Li8CoN3 (space group C2/m) by HSE06 → theoretical smallest direct band-gap energy Eg,dir 1.48 eV